formula; system; functional; remark; charge state with the lowest formation energy at every Fermi level in the SnO gap [e]
interstitial H near the interface of amorphous Al2O3 on SnO(001); 0.4 Å into the amorphous Al2O3 from interface 1, bonded to 1 O at charge +1, bonded to 1 Sn at charge -1; HSE06+D3(BJ); "one site in one model; shallow levels aren't counted"; 1